Simulation summary

BaBiO2Br [Cmmm]
functional: HSE06
theoretical smallest valence-to-conduction band separation at the same k-point: 3.77 eV

ZrIBr [P-3m1, No. 164]
functional: r2SCAN+rVV10
theoretical smallest valence-to-conduction band separation at the same k-point: 1.02 eV